| compound | system | theory | remark | C_Q (e²qQ/h) of ¹⁷O [MHz] |
|---|---|---|---|---|
| low-density non-crystalline InGaZnO4 (mass density 5.24 g/cm³) | O atom (bonded to 2 In and 1 Zn; 2.56 Å from the defect) at an O vacancy (charge 0; the missing O was bonded to 1 In, 1 Ga and 1 Zn; nearest metals Ga at 1.4 Å, Zn at 1.8 Å, In at 2.2 Å, Zn at 3.0 Å and In at 3.5 Å) | LAK on r2SCAN geometries | such values missed their lab check; a learned potential made the glass | -4.98 |